DFT results

formula; symmetry; case; theory; remark; result; experimental value
Au2Al; Cmc21; -; PET-OMat-S (machine-learned potential); -; enthalpy of formation -0.33 eV atom⁻¹; Au2Al (γ): formation enthalpy -104.7 kJ/mol
LaCuO3; R-3c; Mn substituting for Cu, 1 in 8; DFT-PBEsol; -; "density of states N(E) averaged over approximately EF ± 0.4 eV 0.283 states/eV per atom; spin polarization around the Fermi energy 6.01 %; total spin moment ms of the cell 3.702 Bohr magnetons; largest local spin magnetic moment μ_spin 2.446 Bohr magnetons"; -
(010) C1 Ge3 Si1 surface; Cm, No. 8; 7.3 Å thick layer; DFT-PBEsol; -; valence band maximum below the vacuum level 4.78 eV; -
Al2B3P4As; R3m; -; DFT-PBEsol; doubtful: the gap is so narrow that the bands may be inverted; electron effective mass m* 0.37 m₀; -
Cr1 P1 S3 Te1; -; Co-for-Cr substitution (Co_Cr) in a sheet, on 1 of 6 sublattice sites; DFT-PBEsol; -; "a 7.419 Å; unit cell dimension b 11.70 Å; separation of the outermost nuclei along the surface normal 3.574 Å; average distance from the impurity site to the 8 nearest atoms 2.527 Å; per-atom area change ΔA/A0 -0.709 %"; -
(101) Al2 Ca1 Zn4 surface; I4/mmm, No. 139; 12.3 Å thick layer; DFT-HSE06; doubtful: it includes the strain energy of another functional's geometry; γ_surf 0.78 J m-2; -
In1 Zr2; C2/m, No. 12; -; MACE-MPA-0 (machine-learned potential); -; average volume per atom 22.5 Å³ per atom; -
Au1 Pd1 Sb2; P-3m1, No. 164; -; MS-B86bl; doubtful: it includes the strain energy of another functional's geometry; enthalpy of formation -0.33 eV atom⁻¹; -